At the r²SCAN+rVV10 level, cubic TiN (100)/tetragonal Tb<sub>2</sub>O<sub>2</sub>Te (101), coincidence cell 2 shows a shortest interatomic distance across the interface of 2.14 Å and an interfacial dipole energy of 0.800 eV.
At the r²SCAN+rVV10 level, Im-3m Nb(111) on P-3m1 SrZn2P2(0001) shows a shortest interatomic distance across the interface of 2.47 Å and an interfacial dipole energy of -0.138 eV.